| crystal | space group | theory | ρ_calc [g/cm³] | ΔE vs. competing phases [meV/atom] | cohesion energy [eV atom⁻¹] |
|---|---|---|---|---|---|
| Ba2O(O2) | P4/mmm | DFT (r2SCAN) | 5.58 | 52 | 4.82 |